Q: What does r²SCAN give for W5Al3 in P-4m2?
A: The energy of formation is 0.04 eV/atom.